Computed values

AgBa2P (R3m) was studied in sX-LDA, where its computed electronic band gap equals 0.94 eV.
B1 PbSe (under biaxial strain of -0.5% in the (110) plane) was studied in LDA+SOC, where its computed electronic band gap equals 0.00 eV. Experimentally, unstrained PbSe (cubic, Fm-3m) has a band gap of 0.27 eV (300 K).
Within PBE0, CsKScInCl6 (R3) is found to have a computed electronic band gap of 4.60 eV.
Within hybrid DFT (HSE06), ZnMgNa2As2 (P-4m2) is found to have a computed electronic band gap of 1.35 eV.